Calculated properties

r2SCAN predicts that N at the Rh(111)/α-quartz SiO2(0001) coincidence interface with O-terminated SiO2 (Γ = 1/0.81 atoms/nm², 13:4 interface supercell, twisted by 13.9°, SiO2 lattice strained -1.5% and -1.5%) (remark: not checked against measurements; an idealized interface, with no sites tried inside the SiO2) has a segregation energy from an interstitial site in bulk Rh (negative if bound) (most stable site) of -1.10 eV.